First-principles data

Ba5Ru2O10 (barium ruthenium oxide) (P6_3/mmc, No. 194), (0001) face, terminated by half a layer of O, with Ba beneath, from the bulk band edges
functional: r²SCAN
ionisation energy: 2.8 eV

SrPdF4 (strontium palladium fluoride) (I4/mcm, No. 140), (1 0 1) face, F-terminated, with Pd beneath, from the bulk band edges
functional: r²SCAN
ionisation energy: 6.5 eV

calcium magnesium nitride (CaMg2N2) (P-3m1, No. 164), (10-11) face, Mg-terminated, with N beneath, from the bulk band edges
functional: HSE
ionisation energy: 3.5 eV

Ba3SrF8 (barium strontium fluoride) (I4/mmm, No. 139), (1 1 0) face, BaSrF4-terminated, with Ba2F4 beneath, from the bulk band edges
functional: r²SCAN
ionisation energy: 7.3 eV

intermetallic Zr2Pd2GaBi (1 0 1) (I-42d, No. 122), Pd-terminated, with ZrBi, Pd and ZrGa beneath, from the bulk band edges
functional: r²SCAN
ionisation energy: 4.2 eV

Be2SeS (I-42d), (103) surface, ending in half a plane of Be over Se, from the bulk band edges
functional: r²SCAN
ionisation energy: 6.5 eV

strontium peroxide (SrO2) (Pnma, No. 62), (2 0 1) face, O-terminated, with Sr beneath, from the bulk band edges
functional: r²SCAN
ionisation energy: 3.8 eV

barium zirconate (BaZrO3) (Imma, No. 74), (1 0 1) face, ZrO2-terminated, with BaO beneath, from the bulk band edges
functional: r²SCAN
ionisation energy: 5.7 eV

Al3O3(PO4) (R3m), (11-20) surface, ending in AlO over O, from the bulk band edges
functional: r²SCAN
ionisation energy: 8.2 eV

AlTaO4 (C2/m), (001) surface, ending in 2 O over Al, from the bulk band edges
functional: r²SCAN
ionisation energy: 7.6 eV

hafnium titanate (HfTiO4) (I-4m2, No. 119), (1 0 0) face, HfTiO4-terminated, with HfTiO4 beneath, from the bulk band edges
functional: r²SCAN
ionisation energy: 6.9 eV

Cd(H2PO3)2·H2O (0 1 0) (P-1, No. 2), H-terminated, with O beneath, from the bulk band edges
functional: r2SCAN+rVV10
ionisation energy: 7.8 eV

BaSr4O5 (C2/m), (010) surface, ending in BaSr4O5 over BaSr4O5, from the bulk band edges
functional: HSE
ionisation energy: 4.3 eV

K2Na(CO3)(HCO3)·2H2O (0 1 1) (Pnma, No. 62), OH-terminated, with H beneath, from the bulk band edges
functional: r2SCAN+rVV10
ionisation energy: 5.0 eV

Ba4Cu2O7 (P21/c), (10-1) surface, ending in Ba over O, O and CuO, from the bulk band edges
functional: r²SCAN
ionisation energy: 3.5 eV

monoclinic WO3 (P21/c), (10-2) surface, ending in W over O, from the bulk band edges
functional: HSE
ionisation energy: 9.4 eV

HZO (HfZrO4) (P-4m2, No. 115), (1 0 1) face, O-terminated, with O and HfZr beneath, from the bulk band edges
functional: HSE
ionisation energy: 8.2 eV

chalcopyrite GaAlP2 (1 0 1), terminated by half a layer of P, with Ga, P and Al beneath, from the bulk band edges
functional: r²SCAN
ionisation energy: 5.2 eV

MgSn2F6 (magnesium tin fluoride) (P2_1/c, No. 14), (0 0 1) face, Sn-terminated, with F beneath, from the bulk band edges
functional: r²SCAN
ionisation energy: 6.8 eV

Rb2C2O4 (Pbam), (111) surface, ending in O over Rb, from the bulk band edges
functional: HSE
ionisation energy: 6.1 eV

SrSn4Te5 (Immm), (103) surface, ending in half a plane of SrTe over SnTe, from the bulk band edges
functional: r2SCAN+rVV10
ionisation energy: 4.0 eV

cavoite (CaV3O7), (1 1 0) face, O-terminated, with V beneath, from the bulk band edges
functional: r2SCAN+U
ionisation energy: 5.8 eV

Gd2CuO4 (Cmce), (100) surface, ending in half a plane of CuO2 over Gd, from the bulk band edges
functional: HSE
ionisation energy: 6.8 eV

Cs2Na3TlO4 (cesium sodium thallium oxide) (P2_1/c, No. 14), (0 0 1) face, Na-terminated, with Na and O beneath, from the bulk band edges
functional: r²SCAN
ionisation energy: 3.3 eV